DFT results

At the r2SCAN on HSE06 geometries level, the (Ti(Hf)–O(i)) defect complex in baddeleyite-type HfO2 (charge -1, spin 1/2, about C1 symmetry, nucleus: O with 1 O at 2.03 Å and 3 Hf at 2.08 to 2.22 Å, 2.03 Å from the atom with the most spin) (remark: this charge is never the stable one) shows a quadrupole coupling eQVzz/h of ¹⁷O of -4.14 MHz and a net spin on the atom (in its Voronoi cell) of 0.384 electrons.

At the r2SCAN on HSE06 geometries level, the (Al(Si)–Al(Si)) defect complex in zircon-type ZrSiO4 (charge -1, spin 1/2, about Cs symmetry, nucleus: O with 1 Al at 1.73 Å and 2 Zr at 2.05 to 2.20 Å, 2.78 Å from the atom with the most spin, mean of 2 alike) (remark: this charge is never the stable one; the sign means little, as η is near 1) shows a quadrupole coupling eQVzz/h of ¹⁷O of 0.43 MHz.

At the r2SCAN on HSE06 geometries level, the (W(In)–F(i)) defect complex in InGaZnO4 [#10] (Ga and Zn ordered in rows, charge +1, spin 1/2, on the In site with 6 O at a mean 2.19 Å, about Cs symmetry, nucleus: O with 1 Zn at 2.05 Å, 1 W at 2.08 Å and 2 In at 2.13 to 2.19 Å, 2.08 Å from the atom with the most spin, mean of 2 alike) (remark: sensitive to the k-mesh) shows a quadrupole coupling eQVzz/h of ¹⁷O of -0.74 MHz and a net spin on the atom (in its Voronoi cell) of 0.040 electrons.

At the r2SCAN on HSE06 geometries level, Cr on Ti's site in tetragonal SrTiO3 [I4/mcm] (charge 0, spin 1, about C1 symmetry, nucleus: O with 1 Cr at 1.81 Å, 1 Ti at 2.12 Å and 2 Sr at 2.63 to 2.67 Å, 1.81 Å from the atom with the most spin) (remark: some of the distortion may be the host's own; the sign means little, as η is near 1) shows a quadrupole coupling eQVzz/h of ¹⁷O of 3.14 MHz.

According to r2SCAN on HSE06 geometries, Ru(Al) in α-Al2O3 [#167] (charge +1, spin 1, about C1 symmetry, nucleus: O with 3 Al at 1.88 to 2.05 Å and 1 Ru at 1.99 Å, 1.99 Å from the atom with the most spin) has a quadrupole coupling eQVzz/h of ¹⁷O of 3.38 MHz and a net spin on the atom (in its Voronoi cell) of 0.035 electrons.

According to r2SCAN on HSE06 geometries, Ag on Ga's site in beta-Ga2O3 [C2/m] (charge +1, spin 1/2, on the Ga site with 6 O at a mean 2.00 Å, about C1 symmetry, nucleus: O with 3 Ga at 1.92 to 2.13 Å and 1 Ag at 2.04 Å, 2.7 Å from the atom with the most spin) has a quadrupole coupling eQVzz/h of ¹⁷O of -5.07 MHz and a net spin on the atom (in its Voronoi cell) of 0.040 electrons.

At the PBEsol on HSE06 geometries level, Cr on Hf's site in HfZrO4 [Pc] (polar orthorhombic phase, Hf and Zr in alternate (001) planes, charge -1, spin 3/2, about C1 symmetry, nucleus: O with 1 Cr at 2.10 Å, 2 Zr at 2.13 to 2.30 Å and 1 Hf at 2.24 Å, 2.1 Å from the atom with the most spin) (remark: the sign means little, as η is near 1) shows a quadrupole coupling eQVzz/h of ¹⁷O of 1.21 MHz.

According to r2SCAN on HSE06 geometries, Se(O) in monoclinic ZrO2 [#14] (charge +1, spin 1/2, on the O site with 3 Zr at a mean 2.09 Å, about C1 symmetry, nucleus: O with 3 Zr at 2.09 to 2.20 Å, 2.58 Å from the atom with the most spin) (remark: this charge is never the stable one) has a quadrupole coupling eQVzz/h of ¹⁷O of -1.15 MHz and a net spin on the atom (in its Voronoi cell) of 0.049 electrons.

At the r2SCAN on HSE06 geometries level, Ag(In) in bixbyite In2O3 (charge +1, spin 1/2, on the In site with 6 O at a mean 2.18 Å, about Ci symmetry, nucleus: O with 1 Ag at 2.04 Å and 3 In at 2.21 to 2.26 Å, 2.04 Å from the atom with the most spin, mean of 4 alike) shows a quadrupole coupling eQVzz/h of ¹⁷O of -7.08 MHz and a net spin on the atom (in its Voronoi cell) of 0.034 electrons.

According to r2SCAN on HSE06 geometries, the (Ca(Y)–F(O)) defect complex in bixbyite Y2O3 (charge -1, spin 1/2, on the Y site with 6 O at a mean 2.28 Å, about C1 symmetry, nucleus: O with 4 Y at 2.21 to 2.28 Å, 2.25 Å from the atom with the most spin) (remark: the sign means little, as η is near 1) has a quadrupole coupling eQVzz/h of ¹⁷O of 0.89 MHz.

At the HSE06 level, a Tc-on-Zn substitution in zincite (zinc oxide) (charge +2, spin 1/2, about Cs symmetry, nucleus: O with 3 Zn at 2.02 Å and 1 Tc at 2.09 Å, 2.09 Å from the atom with the most spin) (remark: the ground state is unsure) shows a quadrupole coupling eQVzz/h of ¹⁷O of -2.13 MHz, a field-gradient asymmetry η of 0.62, a net spin on the atom (in its Voronoi cell) of 0.031 electrons and a net p spin on the atom (in its PAW sphere) of 0.016 electrons.

According to r2SCAN on HSE06 geometries, the (Ge(Si)–Zr(Si)) defect complex in low quartz (SiO2) (charge -1, spin 1/2, about C1 symmetry, nucleus: O with 1 Ge at 1.80 Å and 1 Zr at 1.92 Å, 1.8 Å from the atom with the most spin) (remark: a lower, rearranged state exists) has a quadrupole coupling eQVzz/h of ¹⁷O of -3.45 MHz and a net spin on the atom (in its Voronoi cell) of 0.024 electrons.